r2SCAN gives Ca₂Pd₂In (Cmmm) a worst-axis ρ0λ of 18.8 ×10⁻¹⁶ Ω m².
r2SCAN predicts that VMoPd3 (C2/m) has a worst-axis ρ0λ of 23.3 ×10⁻¹⁶ Ω m².
r2SCAN predicts that Y₃Co₂B₂N₃ (I4/mmm) has a worst-axis ρ0λ of 66.8 ×10⁻¹⁶ Ω m² and a current spin polarization of 6 %.
r2SCAN predicts that Ca2Ni3Ga2 (C2/m) has a worst-axis ρ0λ of 41.2 ×10⁻¹⁶ Ω m².
r2SCAN predicts that ScFePd6 (P4/mmm) has a worst-axis ρ0λ of 17.0 ×10⁻¹⁶ Ω m² and a current spin polarization of 29 %.
r2SCAN gives BaSc2Pd9 (R-3m) a worst-axis ρ0λ of 30.9 ×10⁻¹⁶ Ω m².
r2SCAN+rVV10 gives LaCoSi (P4/nmm) a worst-axis ρ0λ of 56.2 ×10⁻¹⁶ Ω m².
r2SCAN gives Ca4Au5Ge3 (Cm) a worst-axis ρ0λ of 95.8 ×10⁻¹⁶ Ω m².
r2SCAN gives EuNb₂V₂O₁₁ (R-3m) a worst-axis ρ0λ of 280 ×10⁻¹⁶ Ω m² and a current spin polarization of 46 %.
r2SCAN predicts that Sc₈Fe₂Al (C2/m) has a worst-axis ρ0λ of 48.6 ×10⁻¹⁶ Ω m².
r2SCAN gives La10Sn4N3 (I4/mmm) a worst-axis ρ0λ of 57.1 ×10⁻¹⁶ Ω m².
r2SCAN gives Pd₆AuZn₃ (P2₁/m) a worst-axis ρ0λ of 17.5 ×10⁻¹⁶ Ω m².
r2SCAN predicts that Ba₄SrAl₅Sn (P-6m2) has a worst-axis ρ0λ of 82.6 ×10⁻¹⁶ Ω m².
r2SCAN predicts that Sc8RuGa2 (C2/m) has a worst-axis ρ0λ of 40.5 ×10⁻¹⁶ Ω m² and a current spin polarization of 5 %.
r2SCAN gives Hf₃TiZn₂ (P4mm) a worst-axis ρ0λ of 23.9 ×10⁻¹⁶ Ω m².
r2SCAN+rVV10 gives La₂IrTe (R3m) a worst-axis ρ0λ of 23.9 ×10⁻¹⁶ Ω m².